BAs (boron monoarsenide) (P-6m2, #187), sheet, 2 ML by PBE (remark: doubtful) => ionization potential (IP) 4.99 eV